Simulation summary

Ti$_{4}$TaC$_{4}$ in I4/m, neutral C self-interstitial (C$_{i}$), supercell size: 36 atoms, reference: pure elements by HSE (remark: doubtful: it includes the strain energy of another functional's geometry) => defect formation energy -2.53 eV
NiAu$_{4}$Cu$_{3}$ in Pmmm, neutral Ni vacancy (V$_{Ni}$), supercell size: 32 atoms, reference: pure elements by HSE (remark: doubtful: it includes the strain energy of another functional's geometry) => defect formation energy 0.10 eV
r-TiAl$_{2}$, neutral Al vacancy (V$_{Al}$) (next to 8 Al and 4 Ti), Ti-rich limit, 24-atom supercell by TPSS (remark: doubtful: it includes the strain energy of another functional's geometry) => defect formation energy 1.52 eV
Zr6CN in P-31c, neutral N vacancy, 32-atom cell, from the pure elements by r2SCAN+SOC => defect formation energy 4.24 eV
Ge$_{10}$Si$_{5}$C in P1, neutral Si vacancy (V$_{Si}$) (site 3 of 5), supercell size: 32 atoms, reference: pure elements by LDA (remark: doubtful: it includes the strain energy of another functional's geometry) => defect formation energy 2.51 eV
Ca$_{3}$CoIn$_{3}$Sn$_{2}$ in P$\bar{6}$2m, neutral Ca vacancy (V$_{Ca}$), supercell size: 27 atoms, reference: pure elements by PET-OMAD-S (machine-learned potential) => defect formation energy 1.70 eV
MoO3 in P1, neutral Mo vacancy (site 1 of 4), 32-atom cell, Mo-rich by mBEEF (remark: doubtful: it includes the strain energy of another functional's geometry) => defect formation energy 11.21 eV
RuRh2Ga3 in P-3m1, neutral Ru vacancy, 36-atom cell, from the pure elements by r²SCAN => defect formation energy 0.72 eV
WPd$_{12}$In$_{3}$ in P4/mmm, neutral Pd vacancy (V$_{Pd}$) (site 5 of 5), supercell size: 32 atoms, reference: pure elements by GGA-PBEsol => defect formation energy 1.28 eV
In$_{8}$PAs$_{6}$Sb in Fmm2, neutral antisite P on the As sublattice (P$_{As}$) (site 1 of 2), supercell size: 32 atoms, reference: pure elements by r2SCAN+D3(BJ)-ATM (remark: doubtful: it includes the strain energy of another functional's geometry) => defect formation energy 0.09 eV
2H-CrS2 in P63/mmc, neutral S vacancy, 24-atom cell, Cr-rich by rVV10 (remark: doubtful) => defect formation energy 1.21 eV
CaAl$_{2}$Se$_{4}$ in Cccm, neutral antisite Al on the Se sublattice (Al$_{Se}$) (site 2 of 2), supercell size: 28 atoms, reference: pure elements by GGA-PBEsol => defect formation energy 4.52 eV
CaIrO3-type MnGeO$_{3}$, neutral antisite Ge on the Mn sublattice (Ge$_{Mn}$), supercell size: 30 atoms, reference: pure elements by GGA-PBEsol (remark: not the ground state) => defect formation energy 0.80 eV
Co5Se8 in I-4m2, neutral Se vacancy (3-fold site), 26-atom cell, Co-rich by r2SCAN+rVV10 (remark: doubtful: it includes the strain energy of another functional's geometry) => defect formation energy 1.86 eV
GaAlPSb in P3m1, neutral Al vacancy (V$_{Al}$) (next to 1 P and 3 Sb), supercell size: 48 atoms, reference: pure elements by TM (remark: doubtful: it includes the strain energy of another functional's geometry) => defect formation energy 1.82 eV
Ag$_{2}$CrO$_{2}$ in P$\bar{3}$m1, neutral O vacancy (V$_{O}$), supercell size: 35 atoms, reference: pure elements by HSE (remark: doubtful: it includes the strain energy of another functional's geometry) => defect formation energy 3.02 eV